Relaxed structures from a DFT study of these cases:
- H2 adsorbed on amorphous Ta2O5 with 4.7 OH per nm², carrying the product of MoCl5 → MoCl4* + Cl* (with one of the surface's O pulled off it and onto the Mo in the product's settled form)
- the reaction MoOCl4* + H2 → MoHOCl3* + HCl on amorphous Ta2O5 with 4.7 OH per nm², carrying the product of MoCl5 → MoCl4* + Cl* (with one of the surface's O pulled off it and onto the Mo in the product's settled form)
- the reaction MoOCl4* + H2 → MoHCl4(OH)* on amorphous Ta2O5 with 4.7 OH per nm², carrying the product of MoCl5 → MoCl4* + Cl* (with one of the surface's O pulled off it and onto the Mo in the product's settled form)

They can include metastable forms and reference structures, such as a clean host or a free molecule. Learned potentials proposed many of the starting structures, and made any amorphous part.

A slab (Cl5H12MoO66Ta24, net moment 1 μB), relaxed in r2SCAN+rVV10 with the first 49 atoms held:
108
Lattice="11.1278 0 0 -0.443 11.4116 0 0 0 27.5" pbc="T T F"
H 3.724 9.519 6
H 2.882 7.387 6.176
O 2.842 9.295 6.318
O 2.924 6.495 6.567
H 0.595 9.244 6.573
H 1.854 0.684 7.546
O 0.745 9.534 7.479
H 6.773 5.905 7.679
O 9.882 7.999 7.74
O 7.698 6.181 7.752
O 4.599 10.292 7.785
O 2.536 0.328 8.125
O 4.84 5.154 8.054
Ta 2.679 9.712 8.248
Ta 3.183 6.081 8.387
O 7.596 0.341 8.471
O 9.711 10.951 8.577
H 5.228 4.592 8.747
O 1.61 5.16 8.701
O 10.525 2.332 8.774
O 10.202 5.142 8.752
Ta 9.133 6.652 8.841
O 3.209 7.957 8.753
Ta 5.841 0.005 9.033
O 1.934 2.64 8.963
Ta 10.502 9.309 9.037
O 4.866 1.625 9.154
Ta 9.224 1.087 9.33
Ta 0.372 3.85 9.551
O 7.918 2.576 9.663
O 1.227 9.526 9.707
Ta 3.028 1.444 9.814
O 8.508 8.423 9.819
O 3.427 10.754 9.916
O -0.254 7.551 10.128
O 3.652 5.792 10.381
O 8.093 5.994 10.474
O 5.946 4.169 10.618
O 5.814 10.594 10.649
Ta 7.89 4.029 10.814
O 9.86 3.814 10.904
O 9.649 0.663 11.041
O 5.704 8.032 10.97
O 10.435 9.963 11.014
O 1.763 1.004 11.234
O 3.557 2.826 11.165
O 1.224 3.877 11.188
Ta 7.494 7.897 11.373
O 2.809 8.551 11.393
Ta 4.342 4.62 11.544
Ta 0.819 8.436 11.55
Ta 4.367 9.54 11.659
Ta 0.242 0.001 12.204
O 1.289 6.735 12.425
O -0.04 2.042 12.526
O 7.789 9.383 12.456
O 7.985 3.527 12.581
O 3.704 11.156 12.643
Ta 1.922 2.726 12.692
O 1.015 9.998 12.705
O 10.301 8.086 12.776
O 5.389 5.481 12.897
Ta 10.027 3.59 12.968
O 2.948 4.541 12.964
O 9.984 5.432 12.969
O 7.733 6.809 12.995
O 4.838 8.952 13.367
O 1.679 0.929 13.69
O 9.768 11.127 13.705
O 0.785 3.919 13.792
O 3.534 2.321 13.898
Ta 1.738 5.814 14.011
Ta 9.688 6.981 14.111
Ta 8.295 10.107 14.177
O 6.746 11.147 14.211
Ta 3.408 0.223 14.287
Ta 6.544 5.914 14.324
O 3.089 7.072 14.329
H 4.059 2.971 14.385
O 9.38 3.154 14.691
O 0.199 6.594 14.943
O 8.701 8.428 14.974
O 2.868 9.9 14.988
O 8.374 5.643 15.152
Ta 4.095 8.43 15.19
O 4.964 0.715 15.303
O 6.3 4.278 15.294
O 5.735 7.217 15.259
Ta 8.049 3.724 15.89
Ta 6.627 0.244 16.043
O 7.398 1.978 16.102
Cl 2.505 4.818 16.111
O 8.087 10.749 16.132
O 5.377 9.7 16.234
O 10.981 2.167 16.489
Cl 2.621 0.94 16.81
O 3.521 7.804 16.874
H 8.657 10.488 16.875
H 3.154 6.934 17.093
H 5.508 9.397 17.142
Cl -0.295 10.317 17.408
O 8.574 4.077 17.64
Mo 0.402 1.208 17.715
O 6.541 0.115 17.938
H 8.904 3.426 18.286
H 7.217 0.393 18.569
Cl 9.493 1.222 18.989
Cl 1.388 2.366 19.413
